Within DFT-r2SCAN, antipolar orthorhombic (Pbca) Hf₀.₅Zr₀.₅O₂ doped with 18.8 cat.% Ge (0 GPa, Hf₁₃Zr₁₃Ge₆O₆₄ quasirandom supercell, single configuration) (remark: not checked against measurements) is found to have a shortest cell edge in the pseudocubic setting of 5.006 Å, an intermediate pseudocubic lattice constant of 5.066 Å and a longest pseudocubic axis of 5.171 Å.
The (V_O + N_O) complex in ordered Hf₀.₅Zr₀.₅O₂ (Pc) (polar orthorhombic phase, Hf and Zr in alternate (001) planes, charge 0, spin 1/2, on the O site with 1 Hf and 2 Zr at a mean 2.11 Å and the O site with 2 Hf and 2 Zr at a mean 2.19 Å, about C1 symmetry, nucleus: O with 2 Hf at 2.04 to 2.13 Å and 1 Zr at 2.16 Å, 3.19 Å from the atom with the most spin) was studied in r2SCAN on HSE06 geometries, where its nuclear quadrupole coupling constant of ¹⁷O equals 1.28 MHz and its ∫(ρ↑ − ρ↓) dV over the atom's Voronoi cell equals 0.048 electrons.
an isolated Na⁰–Au⁰ atom pair (lowest-energy state found, zero impact parameter, as a function of c.m. collision energy) was studied in scalar-relativistic ωB97M-V (remark: not checked against measurements), where its internuclear separation at closest approach for E = 1 eV equals 1.852 Å, its internuclear separation at closest approach for E = 3 eV equals 1.738 Å, its internuclear separation at closest approach for E = 10 eV equals 1.529 Å, its internuclear separation at closest approach for E = 30 eV equals 1.290 Å, its internuclear separation at closest approach for E = 100 eV equals 1.014 Å and its internuclear separation at closest approach for E = 300 eV equals 0.771 Å.
gaseous CoCl2(NMe3) (name: dichloro(trimethylamine)cobalt) was studied in ωB97X-D3(BJ), where its highest Hirshfeld spin population among the chlorine atoms equals 0.13 and its Hirshfeld spin population on the trimethylamine ligand equals 0.09.
Within r2SCAN-D4//ωB97X-D3(BJ), the gas-phase ion-pair formation e⁻ + Ti(NH2)(NMe2)2 → Ti(NH2)(NMe2)⁺ + NMe2⁻ + e⁻ (remark: not checked against measurements) is found to have a reaction threshold energy from thermochemistry at 0 K of 9.08 eV.
Within RPBE//rev-vdW-DF2, PH₃ on Rh(211) (remark: the same calculation in rev-vdW-DF2 missed its lab check on binding energies) is found to have a harmonic-oscillator adsorption free energy at 10 Pa, 200 °C of -0.02 eV, a harmonic-oscillator adsorption free energy at 10 Pa, 300 °C of 0.20 eV and a harmonic-oscillator adsorption free energy at 10 Pa, 400 °C of 0.42 eV.
The recoil ejection of SiCl3 from the surface of Si(111) surface capped with one H per outermost atom and then modified by adding HCl at an areal density of 5.2 nm⁻² (center-of-mass impulse on SiCl₃ along the outward normal, with its Si atom 1.72 Å below the highest atom and 1 Si-Si bond to the substrate, cell area 1.15 nm², T = 0 K) was studied in r2SCAN+rVV10 on r2SCAN geometries (remark: the same calculation in r2SCAN missed its lab check on differences between elements' cohesive energies), where its energy to remove a neutral SiCl₃ fragment to infinity without any relaxation equals 3.39 eV.
Within B2GP-PLYP-D3(BJ)//ωB97X-D3(BJ), the splitting of a free SOF₃ molecule into neutral SF₃ and O fragments (remark: not checked against measurements) is found to have a bond cleavage energy at 0 K of 3.90 eV.
Within DFT-HSE06, monoclinic (P21/c) HfO2 with Tb on 12.5% of the cation sites and compensating vacancies on 3.12% of the O sites (stress-free, one quasi-random Hf28Tb4O62 cell) (remark: not checked against measurements) is found to have a shortest cell edge in the pseudocubic setting of 5.178 Å, an intermediate pseudocubic lattice constant of 5.207 Å and a longest pseudocubic axis of 5.333 Å.
*SiHI₂ → *SiI₂ + *H on C54-TiSi₂(111) (Si-terminated) was studied in rev-vdW-DF2 (remark: not checked against measurements), where its Δ_rE for separately adsorbed species equals -0.09 eV.
Within r2SCAN+rVV10, the reaction OMe* + H* → MeOH (ligand's removal by adsorbed hydrogen; following MeOH → OMe* + H*) on bare Ru(0001) surface (1.01 nm² surface cell) (remark: not checked against measurements) is found to have a ΔE‡ of 1.56 eV, an E_b,rev referenced to the adsorbed products of 0.81 eV and an overall reaction barrier, maximum energy rise from any state to a subsequent state, including product desorption of 1.65 eV.
gaseous Fe(mmp)3 (mmp: 1-methoxy-2-methyl-2-propoxo) was studied in ωB97M-V//PBE0-D3(BJ), where its ground-state spin multiplicity, M = 2S + 1 equals 6.